First-principles data

Task: estimate the optB88-vdW//r2SCAN+rVV10 result for the reaction SiH3(NSi2H6) → SiH3* + NSi2H6* on bare TiN(100) (1.16 nm² cell) (remark: not checked against measurements; the product isn't quite the equation's).
Answer: ΔE_r for forming the adsorbed products from the non-interacting reactants -1.61 eV

Task: estimate the optB88-vdW//rev-vdW-DF2 result for the reaction SiClN(CH3)2* → SiN(CH3)2* + Cl* on Si-terminated MnP-type RhSi(011) (axes b < a < c) (remark: not checked against measurements).
Answer: Δ_rE for separately adsorbed species 0.30 eV

Q: What does optB88-vdW//r2SCAN+rVV10 give for the reaction HfCl4 → HfCl3* + Cl* at a full inhibitor layer of 1-hexene (bound by BuCHCH2 → C6H11* + ½ H2; 3.4 per nm²), less one molecule per cell, on clean (110) facet of W (1.48 nm² cell) (remark: not checked against measurements; the inhibitors move aside, over an unknown barrier)?
A: The ΔE_r for forming the adsorbed products from the non-interacting reactants is -1.43 eV.

Q: What does HSE06-D3(BJ)//r2SCAN+rVV10 give for the reaction MoCl4* + H2 → MoHCl3* + HCl on SiOCH-like methylated a-SiO2 (2.8 Si-CH3/nm², 1.4 OH/nm²) after MoCl5 has reacted with surface O-H to give surface O-MoCl4 and release HCl (1.45 nm² cell) (remark: not checked against measurements; one patch of a glass that a learned potential made; the reference surface relaxed to a lower form; the slab may have a lower form)?
A: The energy of the separated products relative to the separated reactants is 0.68 eV.

Task: estimate the RPBE//r2SCAN+rVV10 result for the etch step (*Si)GeCl3 + Cl2(g) → *SiCl + GeCl4(g) (Cl2 breaking the last Ge-Si back bond; once the site has reacted with 2 Cl2; Ge in place of the reacting Si atom) on dimer-reconstructed Si(100)-(2×1) surface with each dimer atom capped by one Cl (1.18 nm² cell) (remark: not checked against measurements; includes the strain of a crowded layer).
Answer: net reaction energy including product desorption, relative to the separated reactants -4.61 eV

Q: What does r2SCAN+rVV10//rev-vdW-DF2 give for the reaction MoO(CH2CHCH2)* → MoO* + CH2CHCH2* on Mo(110) precovered with 10.7 O per nm² (1.12 nm² cell) (remark: this method puts whole depositions too far uphill; the layer rearranges into a higher form than its reference, and a lower one may exist; an adsorbed state may be short-lived; the layer has a lower arrangement that the search missed)?
A: The Δ_rE for separately adsorbed species is 0.39 eV.

Task: estimate the optB88-vdW//rev-vdW-DF2 result for the reaction RhCl3* + Si* → RhCl2* + SiCl* on the Rh(111) surface (remark: this method puts whole depositions too far uphill).
Answer: Δ_rE for separately adsorbed species -0.36 eV

Task: estimate the RPBE//rev-vdW-DF2 result for the bond scission of adsorbed CH3NH2 that gives CH3NH* and H* on ruthenium (10-15) (remark: not checked against measurements).
Answer: Δ_rE for separately adsorbed species -0.49 eV

Task: estimate the optB88-vdW//rev-vdW-DF2 result for NH* + O* → OH* + N* on an Ni/Si-terminated NiSi(111) slab (remark: not checked against measurements).
Answer: Δ_rE for separately adsorbed species 0.68 eV

Task: estimate the r2SCAN+rVV10 result for the reaction Si-N + H2O → Si-OH + H-N of one molecule with one Si-N bond in amorphous phase of Si4O5N2 (at one 1.76 Å bond picked as typical, with the attacked Si bonded to 3 O and 1 N, and the leaving N to 3 Si at angles of 111° and 119° to the bond) (remark: this method missed its lab check on reaction energies; a learned potential made the glass).
Answer: E(product) − E(empty glass) − E(free molecule) 0.38 eV

Task: estimate the rev-vdW-DF2 result for the bond-breaking step that turns adsorbed CH2CHCH2 into adsorbed CH2CHCH plus hydrogen adatom on Al/Ni-terminated NiAl(110) (remark: not checked against measurements).
Answer: Δ_rE for separately adsorbed species 0.18 eV

Task: estimate the ωB97M-V//r2SCAN+rVV10 result for the reaction O-H* + HfCl4 → O-HfCl3* + HCl at a full inhibitor layer of (dimethylamino)trimethylsilane (bound by SiMe3(NMe2) + H* → SiC3H9* + C2H7N; 3.0 per nm²) on monoclinic ZrO2(-111), hydroxylated (4.5 bridging OH per nm²) (1.33 nm² cell) (remark: not checked against measurements; the separated products may be too high).
Answer: energy of the separated products relative to the separated reactants 1.83 eV

Q: What does optB88-vdW//r2SCAN+rVV10 give for the reaction [C5H7O2]* + Mo(PhEt)2 → [C5H7O2]Mo(PhEt)* + PhEt (Mo(PhEt)2 = bis(ethylbenzene)molybdenum) at a full inhibitor layer of acetylacetone (enol) (bound by Hacac + OH* → C5H7O2* + H2O; 3.6 per nm²), less one molecule per cell, on non-crystalline Al2O3 with 7.2 surface OH groups per square nanometer (1.11 nm² cell) (remark: not checked against measurements; one patch of a glass that a learned potential made; the slab has a lower form)?
A: The ΔE_r for forming the adsorbed products from the non-interacting reactants is 0.14 eV and the energy of the separated products relative to the separated reactants is 0.92 eV.

Task: estimate the HSE06-D3(BJ)//r2SCAN+rVV10 result for the reaction SiH2* → SiH* + H* (decomposition of an adsorbed fragment; the group's H moves to a surface Si atom that is two bonds from its site) bridging the two atoms of one dimer (Si and Si) on otherwise clean Si(001)-(2×1) with one Ge substituent in the nearest equivalent top site unbonded to the site (2.36 nm² cell) (remark: not checked against measurements; the path was followed in a higher electronic state).
Answer: reaction energy 0.14 eV

Task: estimate the r2SCAN+rVV10//rev-vdW-DF2 result for the reaction Ta(N(CH3)2)* + H* → Ta* + HN(CH3)2* on N-terminated ε-TaN(10-11) (remark: this method puts whole depositions too far uphill).
Answer: Δ_rE for separately adsorbed species 1.39 eV

Task: estimate the RPBE//r2SCAN+rVV10 result for the reaction H* + H* → H2(g) (recombinative desorption) at the two atoms of one dimer (Ge-H and Ge-H) on otherwise clean Si0.75Ge0.25(001)-2×1, strained to the lattice of Si (−1.0%) (2.36 nm² cell) (remark: not checked against measurements; one random arrangement of the alloy; other bonds change too; the surface rearranged as it relaxed).
Answer: energy change of reaction, final state = separated products 0.75 eV, reaction energy with products still adsorbed 0.78 eV and E_des of the gaseous product -0.03 eV